DD-PBE0 predicts that O-vacancy defect in a-InGaZnO₄ cooled at 3 K ps⁻¹ (remark: a learned potential made the glass; not checked against measurements; some of its traps are shallow in r2SCAN, and may ionise in a larger cell) has a standard deviation among samples of the (+2/0) adiabatic transition level, each charge's most stable site of 0.17 eV.
HSE06 (relaxed in HSE06) gives interstitial H in amorphous In-Ga-Zn oxide (In:Ga:Zn = 4:2:3) (remark: a learned potential made the glass; not checked against measurements; the RPA puts such levels lower in energy) an inter-sample SD of the (+1/-1) defect transition level from each charge state's minimum-energy site (non-hydride configurations excluded at q = -1) of 0.19 eV.